At the DFT (PBEsol) level, a neutral Y vacancy (site 2 of 2) in Y8Si5As (I-4) (28-atom cell, from the pure elements) shows a defect formation enthalpy ΔH$_f$ of 3.10 eV.
At the MACE-MPA-0+D3(BJ) (machine-learned potential) level, a neutral aluminum vacancy (VAl) (next to 4 P) in tetragonal Al$_8$NP$_7$ (P$\bar{4}$m2) (64-atom cell, from the pure elements) shows a defect formation enthalpy ΔH$_f$ of 3.78 eV.
At the DFT (PBEsol) level, a neutral sodium vacancy (VNa) in trigonal NaIrS$_2$ (P$\bar{3}$m1) (36-atom cell, from the pure elements) shows a defect formation enthalpy ΔH$_f$ of 1.82 eV.
At the DFT (PBEsol) level, a neutral Au vacancy defect (VAu) in ordered Rb0.5K1.5AuSb (Pm, monoclinic) (relative to the pure elements, supercell of 32 atoms) (remark: doubtful) shows a defect formation enthalpy ΔH$_f$ of 1.13 eV.
According to hybrid DFT (HSE06), a neutral sulfur vacancy (VS) (site 1 of 3) in rhombohedral Mg$_2$Cd$_2$S$_3$Se (R3m) (32-atom cell, from the pure elements) (remark: doubtful: it includes the strain energy of another functional's geometry) has a defect formation enthalpy ΔH$_f$ of 3.89 eV.
According to hybrid DFT (HSE06), a neutral yttrium vacancy (VY) (13-fold site) in hexagonal Y$_8$Ru (P$\bar{6}$2m) (27-atom cell, Y-rich) (remark: doubtful: it includes the strain energy of another functional's geometry) has a defect formation enthalpy ΔH$_f$ of 1.88 eV.
At the SG4 level, a neutral magnesium vacancy (VMg) in tetragonal ordered MgS$_{0.5}$Te$_{0.5}$ (I$\bar{4}$2d) (32-atom cell, from the pure elements) shows a defect formation enthalpy ΔH$_f$ of 3.78 eV.
According to DFT (PBEsol), neutral antisite indium on the antimony sublattice (InSb) (site 1 of 2) in monoclinic ordered InAs$_{0.2}$Sb$_{0.8}$ (C2/m) (30-atom cell, from the pure elements) has a defect formation enthalpy ΔH$_f$ of -0.01 eV.
At the hybrid DFT (HSE06) level, a neutral fluorine vacancy (VF) in monoclinic HCuOF (P2$_1$/c) (32-atom cell, from the pure elements) shows a defect formation enthalpy ΔH$_f$ of 3.84 eV.
According to DFT (PBEsol), neutral antisite gold on the cobalt sublattice (AuCo) in rhombohedral AuCoO$_2$ (R$\bar{3}$m) (28-atom cell, from the pure elements) has a defect formation enthalpy ΔH$_f$ of 5.04 eV.
At the DFT (PBEsol) level, neutral antisite yttrium on the magnesium sublattice (YMg) in cubic Mg$_3$Y (Pm$\bar{3}$m) (32-atom cell, Y-rich) shows a defect formation enthalpy ΔH$_f$ of 0.21 eV.
According to hybrid DFT (HSE06), a neutral magnesium vacancy (VMg) (site 2 of 3) in monoclinic Mg$_3$Sc$_2$SiO$_8$ (Cm) (28-atom cell, from the pure elements) has a defect formation enthalpy ΔH$_f$ of 9.27 eV.